Computed values

compound & case & functional & remark & isotropic ¹¹⁹Sn hyperfine coupling constant A$_{iso}$ [MHz] & ¹¹⁹Sn dipolar hyperfine coupling T (A∥ = a$_{iso}$ + 2T) [MHz] \\
\hline
rutile tin(IV) oxide & bismuth incorporated on the tin sublattice, charge 0, spin 1/2, about D2h symmetry, nucleus: Sn with 6 O at 2.04 to 2.08 Å, 3.78 Å from the atom with the most spin, mean of 4 alike & DD-PBE0 on HSE06 geometries & the isotropic part lacks core polarization & -160 & -3.22 \\